{"compound": "beta-Ga2O3", "space_group": "C2/m", "system": "Ca on Ga's site next to Hf on Ga's site, charge +1, spin 1/2, on the Ga site with 6 O at a mean 2.00 Å and the Ga site with 6 O at a mean 2.00 Å, about C1 symmetry", "method": "r2SCAN on HSE06 geometries", "net spin on all the Ca atoms [electrons]": 0.00, "net spin on all the Ga atoms [electrons]": -0.02, "net spin on all the Hf atoms [electrons]": 0.00, "net spin on all the O atoms [electrons]": 1.02}
{"compound": "amorphous oxide of In and Zn in the atomic ratio 1:5", "system": "O atom (bonded to 2 In and 2 Zn at 1.98 to 2.29 Å), defect-free quenched configuration #5", "method": "r2SCAN", "remark": "such values missed their lab check; a learned potential made the glass", "quadrupole coupling C_Q of ¹⁷O [MHz]": -2.86, "field-gradient asymmetry η": 0.24}
{"compound": "bare Ir(111)", "system": "C atom (bonded to 2 H, N and C; one of 4 alike) of intact adsorbed SiH2(NEt2)2, coverage 0.63 per nm²", "method": "PBEsol ΔSCF on r2SCAN+rVV10 geometries", "remark": "not checked against measurements; at best metastable, as a reacted form is lower", "core-level C 1s binding-energy shift (relative to C bonded to 2 H, N and C in gaseous SiH2(NEt2)2, after adding the adsorbate-free surface's work function) [eV]": -0.64}
{"compound": "clean Si(001)-2×1", "system": "gain peak (mostly the symmetric Sn-H stretch of SnH2 bonded to Ge) in the infrared difference spectrum (after less before, reacting groups only, field normal to the surface, 20 cm-1 line width) of the step SnH4(g) → SnH3* + H* (at neighbouring atoms of two dimers in one row (bare Si and bare Ge)), 2.4 nm² cell", "method": "r2SCAN+rVV10", "remark": "the product may have lower forms", "harmonic wavenumber [cm-1]": 1870}
{"compound": "beta-Si3N4", "space_group": "P63/m", "system": "C on Si's site next to Hf on Si's site, in its lowest form at each charge", "method": "r2SCAN", "remark": "the supercell may bias an open shell's anisotropy; not checked against measurements", "slope of the formation energy with tensile biaxial strain in the (001) plane (charge +1, Fermi level at the valence band top) [meV/%]": -258, "slope of the formation energy with tensile strain under uniaxial stress along [100] (charge +1, Fermi level at the valence band top, minimum over orientations) [meV/%]": -212, "slope of the formation energy with tensile strain under uniaxial stress along [100] (charge +1, Fermi level at the valence band top, maximum over orientations) [meV/%]": 86}
{"compound": "wurtzite GaN", "space_group": "P63mc", "system": "Cd on Ga's site next to Cd on Ga's site, in its lowest form at each charge", "method": "r2SCAN", "remark": "not checked against measurements", "lowest principal value of the elastic dipole (positive if it expands the crystal) (charge -1, Fermi level at the valence band top) [eV]": 16.7, "middle principal value of the elastic dipole (positive if it expands the crystal) (charge -1, Fermi level at the valence band top) [eV]": 21.3, "highest principal value of the elastic dipole (positive if it expands the crystal) (charge -1, Fermi level at the valence band top) [eV]": 23.2}
{"compound": "tetragonal GaAlSb2", "space_group": "P-4m2", "system": "Mn interstitial defect (Mn(i)), alloy with ordered site occupancies", "method": "HSE06", "remark": "a lower state may be missing; spin-orbit coupling matters here, and is left out; less sure for a partly filled d or f shell; this method missed its lab check", "transition level above valence band (+2/+1) [eV]": 0.62, "transition level below conduction band (+2/+1) [eV]": 0.47}
{"compound": "tetragonal zirconium silicate", "space_group": "I41/amd", "system": "N on the O site (N(O)), charge +3, spin 1, about C1 symmetry, nucleus: N with 1 O at 1.29 Å and 2 Zr at 2.54 to 2.89 Å, part of the defect and with the most spin", "method": "PBEsol on HSE06 geometries", "remark": "this charge is never the stable one; a lower, rearranged state exists", "isotropic ¹⁴N hyperfine coupling a [MHz]": 19.8, "axial ¹⁴N hyperfine coupling b (A∥ = a + 2b) [MHz]": -19.6, "quadrupole coupling eQVzz/h of ¹⁴N [MHz]": 2.66, "net spin on the atom (in its Voronoi cell) [electrons]": 1.388}
{"compound": "amorphous SiO2 with a free OH coverage of 1.4 per nm²", "system": "ligand transfer O* + COCl2 → O-COCl* + Cl*, which hands Cl to a top Si atom (originally bonded to 4 O), surface unit cell of 1.45 nm²", "method": "ωB97M-V//r2SCAN+rVV10 with a CCSD(T) cluster correction", "remark": "not checked against measurements; one patch of a glass that a learned potential made; the site is in a strained three-membered ring; the surface is metastable, as it has a lower form", "activation barrier (from the adsorbed state) [eV]": 1.85, "transition-state energy (relative to the separated reactants) [eV]": 1.27, "reverse barrier [eV]": 2.71, "overall barrier (largest rise from any state to a later one) [eV]": 1.85}
{"compound": "hexagonal lanthanum oxide", "space_group": "P-3m1", "system": "Sb on the La site (Sb(La)), spin magnetic moments of 1 and 0 μB in charge states +1 and 0, respectively", "method": "HISS", "remark": "one charge is never the lowest (negative U); the host also self-traps holes; such values missed their lab check", "emission width at 0 K (hole capture at charge 0) [eV]": 0.50}
{"compound": "platinum diffusion in the Rh lattice", "method": "PBEsol", "remark": "the same calculation in r2SCAN missed its lab check", "migration barrier of the pair of substitutional Pt and a vacancy on Rh sites [eV]": 2.05}
{"compound": "InAlP2", "space_group": "P-4m2", "system": "interstitial B", "method": "r2SCAN", "remark": "the spin is unsure; a lower state may be missing", "local moment on the B atom (charge -2, in its PAW sphere) [μB]": 0.02}
{"compound": "antipolar o-phase of ZrO2 with space group P 2_1/b 2_1/c 2_1/a (Pbca)", "system": "lattice-matched to the polar phase's (101) plane under +3% biaxial strain, in its own preferred orientation by energy", "method": "r2SCAN", "remark": "not checked against measurements", "energy relative to the polar Pca21 film [meV per formula unit]": 2.7}
{"compound": "monoclinic hafnium oxide", "system": "defect pair of Ba on the Hf site and a vacancy on the O sublattice (Ba(Hf)–V(O)), charge -3, spin 1/2, on the O site with 3 Hf at a mean 2.08 Å, about C1 symmetry, nucleus: Hf with 6 O at 2.02 to 2.32 Å, 3.25 Å from the atom with the most spin", "method": "r2SCAN on HSE06 geometries", "net spin on the atom (in its Voronoi cell) [electrons]": 0.044}
{"compound": "MgF2(110)", "system": "ligand transfer F* + GaCl3 → Cl* + GaFCl2, which hands Cl to a top Mg atom (originally bonded to 5 F), 1.58 nm² cell", "method": "RPBE//r2SCAN+rVV10", "remark": "not checked against measurements", "adsorption energy before reaction (negative if bound) [eV]": -0.25}
{"compound": "an extra Ni atom in borophosphosilicate glass with three B and two P to 14 Si", "system": "charge +1, mean over cells", "method": "r2SCAN", "remark": "the glass is a bond-switching model", "Bader charge of Ni (at the transition state of migration) [e]": 0.78, "net spin moment (at the transition state of migration) [μB]": 1, "distance from Ni to its nearest atom (at the transition state of migration) [Å]": 1.97, "strain energy of the glass (at the transition state of migration) [eV]": 0.76}
{"compound": "monoclinic cobalt monogermanide", "system": "(100) single crystal, in-plane transport perpendicular to [010], fully diffuse surface scattering (p = 0)", "method": "r2SCAN + a Boltzmann size-effect model", "remark": "not checked against measurements; its bulk resistivity comes from a calculation that missed its lab check", "thin-film resistivity at 295 K (5 nm thick) [μΩ cm]": 49.2, "thin-film resistivity at 295 K (10 nm thick) [μΩ cm]": 42.9, "thin-film resistivity at 295 K (20 nm thick) [μΩ cm]": 39.6}
{"compound": "zinc-blende GaAs", "space_group": "F-43m", "system": "Si on Ga's site next to a vacancy of Ga, charge 0, spin 1, about C1 symmetry, nucleus: As with 3 Ga at 2.43 to 2.46 Å, 3.66 Å from the atom with the most spin", "method": "DD-PBE0 on HSE06 geometries", "remark": "the ground state is unsure; rough, as it's sensitive to the k-mesh; the isotropic part lacks core polarization", "isotropic ⁷⁵As hyperfine coupling a [MHz]": 98.8, "axial ⁷⁵As hyperfine coupling b (A∥ = a + 2b) [MHz]": 10.4}
{"compound": "zinc-blende indium phosphide", "system": "Ge on the P site (Ge(P)), charge 0, spin 1/2, about C1 symmetry, nucleus: In with 3 P at 2.56 to 2.57 Å and 1 Ge at 2.57 Å, 2.57 Å from the atom with the most spin", "method": "HSE06", "remark": "sensitive to the k-mesh", "net spin on the atom (in its Voronoi cell) [electrons]": -0.002, "net s spin on the atom (in its PAW sphere) [electrons]": -0.004, "net p spin on the atom (in its PAW sphere) [electrons]": -0.007, "net d spin on the atom (in its PAW sphere) [electrons]": 0.007}
{"compound": "clean wurtzite ZnO(10-10)", "system": "ordered monolayer of the carboxylic acid C7H5F9O2 (R-COOH → RCOO* + H*, R = 1H,1H,2H,2H-perfluorohexyl, H* on a surface anion)", "method": "BEEF-vdW on rev-vdW-DF2 geometries", "remark": "this kind of calculation missed its lab check", "packing density with the lowest energy per molecule (out of 1.99, 2.39 and 2.98) [molecules/nm²]": 1.99}
{"compound": "Mn at the coincidence interface of Rh(111) with bcc Ta(110)", "system": "one solute atom per 0.75 nm², matched at 6:5 surface cells, rotated by 19.5°, Ta strained by -0.4% and -2.4%", "method": "RPBE", "remark": "the same calculation in r2SCAN missed its lab check; an idealized interface, with no sites tried inside the Ta; the conductor would break within itself first", "Rice-Wang change in the work of separation per solute atom (negative if embrittling) (solute on the Ta fracture surface) [eV]": 0.95}
{"compound": "Mo substituting for Ni at the Σ5 (310)[001] symmetric tilt grain boundary in fluorite NiSi2", "system": "substituting for Ni 3.5 Å from the boundary plane, one solute atom per 0.92 nm²", "method": "r2SCAN", "remark": "not checked against measurements", "segregation energy from a substitutional site in bulk NiSi2 (negative if bound) [eV]": 0.53}
{"compound": "a-Ta2O5 (4.7 OH/nm²)", "system": "C atom (in C6H19N3OTa; bonded to 3 H and N; one of 6 alike) of the adsorbed product of the step O-Ta(NMe2)4* + H2O → O-Ta(NMe2)3(OH)* + HNMe2 (earlier: Ta(NMe2)5 binds at O-H and loses NMe2 as HNMe2), θ = 0.79 nm⁻²", "method": "HSE06 ΔSCF on r2SCAN+rVV10 geometries", "remark": "its lab check passed, but had no case like this; one small patch, and a learned potential made the glass; the surface is metastable, as it has a lower form; the product may have lower forms", "core-level C 1s binding energy (from the vacuum level of the adsorbate-free surface, calibrated to one measured line) [eV]": 290.33}
{"compound": "gaseous RuBr4", "system": "name: ruthenium tetrabromide", "method": "binary-encounter-Bethe (BEB) theory on G0W0 levels//ωB97X-D3(BJ)", "remark": "not checked against measurements", "peak total electron-impact ionization cross section [Å²]": 22.6, "electron energy at the peak of the ionization cross section [eV]": 64}
{"compound": "rutile GeO2", "space_group": "P42/mnm", "system": "Ga on Ge's site next to Si on Ge's site, in its lowest form at each charge", "method": "HSE06", "remark": "the supercell may bias an open shell's anisotropy; a charge isn't stable at this strain; not checked against measurements", "transition level above the valence band top at -2% biaxial strain in the (001) plane (+1/0) [eV]": -0.014}
{"compound": "cubic GaAl3P4", "space_group": "P-43m", "system": "Mg interstitial defect (Mg(i)), alloy with ordered site occupancies", "method": "DD-RSH-CAM", "remark": "a lower state may be missing; this method missed its lab check", "transition level above valence band (+2/0) [eV]": 1.93, "transition level below conduction band (+2/0) [eV]": 0.53}
{"compound": "(110) face of bare niobium", "system": "ordered monolayer of the carboxylic acid C11H5F17O2 (R-COOH → RCOO* + ½ H2, R = 1H,1H,2H,2H-perfluorodecyl), 3.26 molecules/nm², 1 per cell", "method": "optB88-vdW on rev-vdW-DF2 geometries", "remark": "not checked against measurements; a carboxylate has bent over, and binds through its carbon too", "reaction energy per molecule (from the uncoated surface and the gas, negative if favourable) [eV]": -4.52}
{"compound": "wurtzite AlN with Mg on 8.33% of the cation sites and Hf on 8.33% of the cation sites", "system": "(0001) film at +3% biaxial strain, one quasi-random Al40Mg4Hf4N48 cell, uniform polarization reversal through the layered hexagonal structure", "method": "PBEsol", "remark": "not checked against measurements", "switching barrier [meV per formula unit]": 106.3, "energy of the reversed state relative to the start, with the dopants left in place [meV per formula unit]": 0.4, "spontaneous polarization (half the charge switched along c) [μC/cm²]": 104.8}
{"compound": "pristine AlN(10-10)", "system": "surface N atom (bonded to 4 Al; 0.1 Å below the adsorbate-free surface's top heavy atom; one of 2 alike) beside reacted hexafluorobutadiene (split into 3 × F (on Al) and C4F3 (on Al and N)), θ = 1.08 nm⁻²", "method": "r2SCAN ΔSCF on r2SCAN+rVV10 geometries", "remark": "its lab check passed, but had no case like this; other products may be lower", "core-level N 1s binding energy (from the vacuum level of the adsorbate-free surface, calibrated to one measured line) [eV]": 400.75, "core-level N 1s binding-energy shift (relative to the substrate's own line) [eV]": -0.36, "initial-state part of the N 1s shift (relative to the substrate's own line) [eV]": -0.67, "final-state (screening) part of the N 1s shift (relative to the substrate's own line) [eV]": 0.31}
{"compound": "clean (110) surface of molybdenum", "system": "band of the rock of CH3 bonded to C (the 2nd highest in wavenumber of 3 such; one mode per cell) at the reacting site after the step AlMe2(OiPr) → AlMe(OiPr)* + Me*, 1.1 nm² supercell", "method": "PBEsol", "remark": "such values missed their lab check in r2SCAN+rVV10; the product may have lower forms", "harmonic wavenumber [cm-1]": 1064}
{"compound": "ZnEt2 adsorbed on bare anatase TiO2(001)", "system": "coverage 0.78 per nm², reacted: split into ZnC2H5 (on O and Ti) and C2H5 (on Ti), 1 Zn-C bond opened", "method": "ωB97M-V//r2SCAN+rVV10", "remark": "not checked against measurements; the real surface's reconstruction is left out; the surface is metastable, as it has a lower form; other products may be lower", "reactive adsorption energy from the gas (negative if exothermic) [eV]": -2.23}
{"compound": "hexagonal tantalum nitride", "space_group": "P-62m", "system": "Cu interstitial migration", "method": "HSE06 on r2SCAN geometries", "remark": "not checked against measurements; a hybrid on so coarse a k-mesh is unreliable in a metal", "migration barrier (along [001]) [eV]": 2.12}